Q: What does optB88-vdW//rev-vdW-DF2 give for NH3 on CH3/Ru(0001) at a precoverage of 6.9 CH3/nm² (slab area 1.02 × 10⁻¹⁴ cm² per cell) (remark: the same calculation in rev-vdW-DF2 missed its lab check on clean surfaces)?
A: The adsorbate binding energy (negative = attractive) is -0.86 eV and the ΔΔE_ads vs. clean surface (positive = weaker binding) is 0.31 eV.

Task: estimate the rev-vdW-DF2 result for the reaction CH4* → CH3* + H* on Ir(100) (remark: not checked against measurements).
Answer: ΔE_rxn (species adsorbed separately) -0.41 eV

Q: What does hybrid DFT (HSE06) give for a rhodium dopant on a gallium site in zincblende GaP (remark: less sure for a partly filled d or f shell)?
A: The (+1/0) level relative to the valence band maximum is 0.40 eV, the (+1/0) level's depth below the conduction band minimum is 1.86 eV, the (0/−1) level relative to the valence band maximum is 1.23 eV, the (0/−1) level's depth below the conduction band minimum is 1.03 eV, the (−1/−2) level relative to the valence band maximum is 1.60 eV and the (−1/−2) level's depth below the conduction band minimum is 0.66 eV.

Task: estimate the DFT (LDA) result for a bilayer of WSiGeN4 (N-Si-N-W-N-Ge-N from the bottom) on MoSi2N4 sliding from AbBcBbA BcCaCcB to AbBcBbA CaAbAaC stacking (sites labeled bottom to top, uppercase for anions and lowercase for cations, strained to the same lattice parameter) (remark: not checked against measurements).
Answer: peak interlayer shear stress (out of AbBcBbA CaAbAaC stacking) 442 MPa

Q: What does ωB97M-V/C-PCM//B3LYP-D4 give for the aqueous cleavage of the Si-N bond of Si(NH2)3-NH2 (a cluster model of silicon nitride) by OH⁻ (4 further explicit waters, etchant at 1 mol/L, associative path) (remark: this method missed its lab check; in ωB97M-V/SMD it lies below a neighboring minimum, so is no barrier from that side)?
A: The Gibbs free energy of the second transition state (H transfer) relative to the separated reactants at 25 °C is 46.3 kJ/mol.

Task: estimate the DFT (r2SCAN) result for an O atom (bonded to 1 In and 2 Ga; 2.96 Å from the defect) at an O vacancy (charge +2; the missing O was bonded to 3 Ga; nearest metals Ga at 2.1 Å, Ga at 2.4 Å, Ga at 3.0 Å, Ga at 3.1 Å and Ga at 3.6 Å) in a-InGaO (In:Ga = 1:5) (remark: such values missed their lab check; a learned potential made the glass; includes a lasting rearrangement of the glass; the sign means little, as η is near 1).
Answer: oxygen-17 quadrupolar coupling C_Q -5.42 MHz and asymmetry ηQ of the quadrupole coupling tensor 0.97

Q: What does RPBE ΔSCF on r2SCAN+rVV10 geometries give for a Cl atom (bonded to Ta; Cl-Ta 2.43 Å) of intact adsorbed TaCl5 on bare (111)-oriented aluminum surface (adsorbate coverage of 0.91 per nm²) (remark: its lab check passed, but had no case like this)?
A: The Cl 2p3/2 core-level binding energy relative to EF (calibrated against one experimental peak) is 198.22 eV.

Task: estimate the r2SCAN-D4/SMD//B3LYP-D4 result for the aqueous-phase H2O2 oxidation of the Si(OH)3-SiH2F cluster model of Si at its Si-Si bond (microsolvated by 3 additional H2O, c(etchant) = 1 mol/L, oxidation in multiple steps) (remark: this method missed its lab check).
Answer: Gibbs free energy of association of the separated reactants into the reactant complex at 25 °C 7.7 kJ/mol, G(intermediate) − G(separated reactants) with the bond still intact at 25 °C 28.4 kJ/mol, Gibbs energy of the second transition state relative to the separated reactants (2 Si-O bonds form, Si-Si breaks, O-O breaks and H transfer, 25 °C) 29.7 kJ/mol and G(product complex) − G(separated reactants) at 25 °C -566.4 kJ/mol

Task: estimate the LDA on r2SCAN+rVV10 geometries result for a shorted FeCAP made of (001)-oriented Pca21 Hf0.5Zr0.5O2 and Mo(110) electrodes (thickness 8 cation layers, ordered alloy, in-plane biaxial strain +1%, bcc-Mo strained to the film's lattice, single domain, abrupt interfaces, cubic fluorite as the polarization reference) (remark: the same calculation in HSE06 missed its lab check).
Answer: electron Schottky barrier height with polarization pointing toward the interface 1.05 eV

Q: What does ωB97M-V//ωB97X-D3(BJ) give for the gas-phase dissociation Mo(CO)5(thf) → Mo(CO)4(thf) + CO (thf: tetrahydrofuran) (remark: not checked against measurements)?
A: The energy required to break the bond at T = 0 K is 1.36 eV.

Task: estimate the LC-ωPBE-D3(BJ)/SMD//B3LYP-D4 result for the aqueous cleavage of the Si-O bond of Si(CH3)2(OH)-OSiH3 (a cluster model of a low-k organosilicate) by H2PO4⁻ (3 further explicit waters, etchant at 1 mol/L, associative path) (remark: this method missed its lab check; the change with temperature is unreliable).
Answer: log10 of the reaction rate per bond in 1/s from the Eyring equation at 80 °C with 1 M etchant -3.2 and log10 of the reaction rate per bond in 1/s from the Eyring equation at 160 °C with 1 M etchant -2.1

Task: estimate the HSE06//r2SCAN+rVV10 result for the reaction HF(g) → HF(surface, split or whole) on low quartz SiO2(0001) with 9.7 F per square nanometre plus 1.4 adsorbed HF per square nanometre (periodic surface cell, 1.44 nm² in area) (remark: not checked against measurements; a rebuilt layer, which a real surface needn't reach).
Answer: avg. reaction energy, zero to current coverage -0.39 eV and average reaction energy from 0.7 per nm² to this coverage -0.42 eV

Task: estimate the DFT (r2SCAN) result for chlorine-doped rutile GeO2 (P42/mnm), 1.04% O-site substitution, 7.5×10²⁰ cm⁻³ (periodic dopants in charge state q = 0, undoped lattice parameters from r2SCAN, w/o SOC) (remark: the same calculation in HSE06 missed its lab check).
Answer: calculated bandgap shift of the undoped host with the same number of added electrons and a uniform compensating background 0.001 eV, increase in the absorption threshold energy on adding the same number of electrons to the undoped host in jellium 1.050 eV, electron optical effective mass (undoped host, same electron concentration, jellium background) 0.412 m_0 and bare plasma energy of the jellium-doped host at the same electron density 1.58 eV

Task: estimate the PBEsol on r2SCAN geometries result for vacancy-mediated manganese diffusion in MoP (P-6m2) (on the P sublattice, in a pair with one P vacancy) (remark: the same calculation in r2SCAN missed its lab check; an upper bound).
Answer: extrinsic diffusion activation energy (fixed vacancy concentration) 1.79 eV

Task: estimate the rev-vdW-DF2//r2SCAN+rVV10 result for ClF3 adsorbed on GaN(0001), with OH on three in four of the top Ga atoms and H2O on the rest (coverage 0.95 per nm², intact) (remark: not checked against measurements; the slab has an unscreened polarization field; the surface is metastable, as it has a lower form; at best metastable, as a reacted form is lower in r2SCAN+rVV10).
Answer: electronic adsorption energy ΔE_ads, exothermic negative -0.94 eV

Task: estimate the r2SCAN+rVV10//rev-vdW-DF2 result for the reaction SiH3CH3* → CH3* + SiH3* on Si-terminated CoSi2(111) precovered with 16.1 Si per nm² (1.12 nm² cell) (remark: not checked against measurements).
Answer: ΔE_rxn (species adsorbed separately) -1.23 eV

Task: estimate the B3LYP-D4/C-PCM result for the intermediate for Sn-O bond breaking in SnO2 wet etching by aqueous F⁻ (cluster model Sn(OH)3-OSn(OH)3) (3 further explicit waters, etchant at 1 mol/L, a path on which the metal first binds the new group; at this point: with the bond whole and a new group other than water on the metal).
Answer: d(Sn–O) for the bond to the leaving group 2.120 Å and ∠(new ligand–central atom–leaving group) 84 deg

Q: What does DFT (r2SCAN) give for Zn in solid solution in NbN (P-6m2) (rich limits from the elemental reference phases or the onset of spontaneous vacancy formation, neglecting secondary compound phases) (remark: not checked against measurements)?
A: The equilibrium Ea for interstitial diffusion from the ground-state site, Nb-rich is 7.37 eV and the equilibrium Ea for interstitial diffusion from the ground-state site, N-rich is 10.03 eV.

Task: estimate the LC-ωPBE-D3(BJ)/SMD//B3LYP-D4 result for the wet-etch step in which the Ge-O bond of the SiGe oxide model GeF3-OSiH3 is acid-hydrolyzed with aqueous H3O⁺ (microsolvated by 3 extra waters, 1 mol/L etchant, associative route) (remark: this method missed its lab check; in ωB97M-V/SMD it lies below a neighboring minimum, so is no barrier from that side).
Answer: ΔG_TS4 relative to the sum of the isolated reactants (H transfer, T = 25 °C) 1.4 kJ/mol

Task: estimate the dielectric-dependent r2SCAN hybrid on r2SCAN geometries result for Se substituting for N at an a-type threading edge dislocation (TED) in AlN (P63mc) (Burgers vector 1/3⟨11-20⟩, line along [0001], glide plane (1-100), core structure: 4 ring, one defect per 10.0 Å of line) (remark: the same calculation in r2SCAN missed its lab check in Si; the clean core has a lower form, which was corrected for; the core shifts or is rebuilt, so it depends on the defects' spacing).
Answer: defect–dislocation binding energy for q = +1, positive for attraction 3.45 eV

Task: estimate the r2SCAN+rVV10 result for a shorted capacitor of tetragonal (P4mm) PbTiO3 (001) between Ru(0001) electrodes (11 cation planes thick, ending in TiO2, hcp Ru strained to fit the film, abrupt single-domain model, at the interface that the polarization points away from) (remark: not checked against measurements).
Answer: O(film)–Ru(electrode) contacts per unit interface area 16.0 per nm², shortest distance from a film oxygen atom to an electrode ruthenium atom 2.05 Å, mean contact distance d(O_film–Ru_electrode) 2.16 Å, Ti(film)–Ru(electrode) contacts per unit interface area 26.6 per nm², shortest distance from a film titanium atom to an electrode ruthenium atom 2.77 Å and mean contact distance d(Ti_film–Ru_electrode) 3.15 Å

Q: What does DFT (r2SCAN) give for a gold dopant on a zinc site in sphalerite (ZnS) (spin-polarized, total moment 1 μB at charge state 0 and 0 μB at charge state -1) (remark: this method missed its lab check)?
A: The (0/−1) level relative to the valence band maximum is 0.70 eV and the (0/−1) level's depth below the conduction band minimum is 2.01 eV.
In experiments on ZnS (phase not stated), the defect level above the valence band is 1200 meV (for Au, acceptor).

Q: What does HSE06-D3(BJ)//r2SCAN+rVV10 give for the etch step *GaBr + HBr(g) → *GaBr-Br + H (on 1 Sb), where Br is shared with Ga (HBr splitting its H-Br bond; once the site has reacted with 1 HBr) on adsorbate-free GaSb(110) (simulation box with 1.58 nm² in-plane area) (remark: not checked against measurements)?
A: The reaction energy from separated reactants to product is -0.30 eV.

Q: What does DFT (r2SCAN) give for dissolved Cd in Mo (Im-3m) (remark: this method missed its lab check on differences between solutes)?
A: The Q_vac (equilibrium, from the most stable site) is 4.04 eV.